Formula & System & Theory & Remark & Energy (enthalpy) relative to AbBcBbA BcCaCcB stacking [meV per unit cell] & Interlayer gap Δz between the interfacial atomic planes [Å] \\
\hline
parallel bilayer of WSi2N4 in AbBcBbA AbBcBbA stacking & out-of-plane pressure of 1 GPa, stacking labeled bottom to top, anions in uppercase & optB86b-vdW & not checked against measurements & 80.10 & 3.345 \\